{"compound": "sinoite (Si₂N₂O)", "system": "(V_N–V_Si) defect complex, charge 0, spin 1/2, about C1 symmetry, nucleus: O with 2 Si at 1.62 to 1.63 Å, 2.67 Å from the atom with the most spin", "method": "HSE06", "principal ¹⁷O hyperfine value (smallest in size) [MHz]": 0.55, "principal ¹⁷O hyperfine value (middle in size) [MHz]": 0.59, "principal ¹⁷O hyperfine value (largest in size) [MHz]": -18.6, "core-polarization part of the isotropic ¹⁷O hyperfine coupling [MHz]": 5.01}
{"compound": "HfZrO₄ (hafnium zirconium oxide)", "space_group": "Pc", "system": "Ti_Hf center, polar orthorhombic phase, Hf and Zr in alternate (001) planes, charge -2, spin 1, about C1 symmetry, nucleus: O with 1 Zr at 2.03 Å, 1 Hf at 2.06 Å and 1 Ti at 2.15 Å, 2.15 Å from the atom with the most spin", "method": "HSE06", "principal ¹⁷O hyperfine value (smallest in size) [MHz]": 3.14, "principal ¹⁷O hyperfine value (middle in size) [MHz]": 3.52, "principal ¹⁷O hyperfine value (largest in size) [MHz]": 4.10, "core-polarization part of the isotropic ¹⁷O hyperfine coupling [MHz]": -0.25}
{"compound": "monoclinic HfO₂", "system": "(Ti_Hf–V_O) defect complex, charge -1, spin 1/2, on the O site with 3 Hf at a mean 2.08 Å, about C1 symmetry, nucleus: O with 2 Hf at 2.02 to 2.09 Å and 1 Ti at 2.04 Å, 2.04 Å from the atom with the most spin", "method": "HSE06", "principal ¹⁷O hyperfine value (smallest in size) [MHz]": 3.28, "principal ¹⁷O hyperfine value (middle in size) [MHz]": 7.40, "principal ¹⁷O hyperfine value (largest in size) [MHz]": 8.18, "core-polarization part of the isotropic ¹⁷O hyperfine coupling [MHz]": -0.52}
{"compound": "sapphire (Al₂O₃)", "system": "P_Al center, charge -3, spin 1/2, about C1 symmetry, nucleus: O with 3 Al at 1.82 to 1.87 Å and 1 P at 1.87 Å, 1.87 Å from the atom with the most spin", "method": "HSE06", "remark": "this charge is never the stable one", "principal ¹⁷O hyperfine value (smallest in size) [MHz]": -36.1, "principal ¹⁷O hyperfine value (middle in size) [MHz]": -36.7, "principal ¹⁷O hyperfine value (largest in size) [MHz]": -70.0, "core-polarization part of the isotropic ¹⁷O hyperfine coupling [MHz]": 7.74}
{"compound": "low quartz (SiO₂)", "system": "(Ga_Si–N_O) defect complex, charge 0, spin 1, about C1 symmetry, nucleus: O with 2 Si at 1.59 to 1.63 Å, 2.7 Å from the atom with the most spin", "method": "HSE06", "principal ¹⁷O hyperfine value (smallest in size) [MHz]": -1.62, "principal ¹⁷O hyperfine value (middle in size) [MHz]": -2.16, "principal ¹⁷O hyperfine value (largest in size) [MHz]": -5.29, "core-polarization part of the isotropic ¹⁷O hyperfine coupling [MHz]": 0.95}
{"compound": "B4 ZnO", "system": "(Cu_Zn–V_Zn) defect complex, charge +1, spin 2, about C1 symmetry, nucleus: O with 1 Cu at 1.90 Å and 3 Zn at 2.01 to 2.03 Å, 1.9 Å from the atom with the most spin, mean of 2 alike", "method": "HSE06", "remark": "the ground state is unsure; sensitive to the k-mesh", "principal ¹⁷O hyperfine value (smallest in size) [MHz]": -3.32, "principal ¹⁷O hyperfine value (middle in size) [MHz]": -5.10, "principal ¹⁷O hyperfine value (largest in size) [MHz]": -30.3, "core-polarization part of the isotropic ¹⁷O hyperfine coupling [MHz]": 7.91}
{"compound": "InGaZnO₄ (indium gallium zinc oxide)", "space_group": "P2/m", "system": "(F_O–Li_Zn) defect complex, Ga and Zn ordered in rows, charge +2, spin 1, on the O site with 3 In and 1 Zn at a mean 2.12 Å, about C1 symmetry, nucleus: O with 1 Ga at 1.91 Å, 1 Li at 1.96 Å and 1 Zn at 2.03 Å, with the most spin, mean of 2 alike", "method": "HSE06", "principal ¹⁷O hyperfine value (smallest in size) [MHz]": 36.8, "principal ¹⁷O hyperfine value (middle in size) [MHz]": 37.6, "principal ¹⁷O hyperfine value (largest in size) [MHz]": -151, "core-polarization part of the isotropic ¹⁷O hyperfine coupling [MHz]": 53.8}
{"compound": "m-ZrO₂", "system": "Oᵢ center, charge -1, spin 1/2, about C1 symmetry, nucleus: O with 2 O at 2.04 to 2.32 Å and 3 Zr at 2.11 to 2.36 Å, part of the defect and with the most spin", "method": "HSE06", "remark": "this charge is never the stable one", "principal ¹⁷O hyperfine value (smallest in size) [MHz]": 39.6, "principal ¹⁷O hyperfine value (middle in size) [MHz]": 40.4, "principal ¹⁷O hyperfine value (largest in size) [MHz]": -251, "core-polarization part of the isotropic ¹⁷O hyperfine coupling [MHz]": 85.0}
{"compound": "β-Si3N4", "space_group": "P63/m", "system": "O on N's site next to interstitial O, charge 0, spin 1/2, on the N site with 3 Si at a mean 1.73 Å, about Cs symmetry, nucleus: O with 1 Si at 1.64 Å, part of the defect and with the most spin", "method": "HSE06", "principal ¹⁷O hyperfine value (smallest in size) [MHz]": 56.6, "principal ¹⁷O hyperfine value (middle in size) [MHz]": 58.6, "principal ¹⁷O hyperfine value (largest in size) [MHz]": -259, "core-polarization part of the isotropic ¹⁷O hyperfine coupling [MHz]": 90.0}
{"compound": "hexagonal La2O3", "space_group": "P-3m1", "system": "N on O's site next to a vacancy of La, charge +1, spin 1/2, on the O site with 4 La at a mean 2.39 Å, about C1 symmetry, nucleus: O with 1 N at 1.36 Å and 3 La at 2.59 to 2.67 Å, 1.36 Å from the atom with the most spin", "method": "HSE06", "principal ¹⁷O hyperfine value (smallest in size) [MHz]": 9.75, "principal ¹⁷O hyperfine value (middle in size) [MHz]": 12.2, "principal ¹⁷O hyperfine value (largest in size) [MHz]": -76.5, "core-polarization part of the isotropic ¹⁷O hyperfine coupling [MHz]": 22.4}
{"compound": "cubic In₂O₃", "system": "(V_In–Hᵢ) defect complex, charge -1, spin 1/2, on the In site with 6 O at a mean 2.19 Å, about C1 symmetry, nucleus: O with 4 In at 2.17 to 2.26 Å, 2.67 Å from the atom with the most spin", "method": "HSE06", "remark": "this charge is never the stable one", "principal ¹⁷O hyperfine value (smallest in size) [MHz]": -0.08, "principal ¹⁷O hyperfine value (middle in size) [MHz]": -0.50, "principal ¹⁷O hyperfine value (largest in size) [MHz]": -33.7, "core-polarization part of the isotropic ¹⁷O hyperfine coupling [MHz]": 9.36}
{"compound": "anatase (TiO₂)", "system": "N_O center, charge 0, spin 1/2, about C2v symmetry, nucleus: O with 3 Ti at 1.92 to 1.99 Å, 3.12 Å from the atom with the most spin, mean of 2 alike", "method": "HSE06", "remark": "this charge is never the stable one", "principal ¹⁷O hyperfine value (smallest in size) [MHz]": 0.19, "principal ¹⁷O hyperfine value (middle in size) [MHz]": 0.58, "principal ¹⁷O hyperfine value (largest in size) [MHz]": -4.03, "core-polarization part of the isotropic ¹⁷O hyperfine coupling [MHz]": 1.17}